crystal  system  functional  remark  segregation energy from the film's middle (negative if favorable) [eV per Sr]
M-phase (P21/c) ZrO2 (-111) film with 6 layers of metal ions and vacuum on both sides  1 Zr of the outermost cation layer replaced by Sr, with 1 O vacancy, per 44 Å² cell, no adsorbates  r²SCAN on r²SCAN+rVV10 geometries  the same calculation in r2SCAN+rVV10 missed its lab check  -2.346
a free-standing (-111) film of 6 cation layers cut from monoclinic (P21/c) Hf0.5Zr0.5O2  Hf and Zr in alternate planes, bare, doped with 1 Sr for Hf and 1 O vacancy per 44 Å² cell, dopants in the outermost cation layer  PBEsol on r²SCAN+rVV10 geometries  the same calculation in r2SCAN+rVV10 missed its lab check  -2.426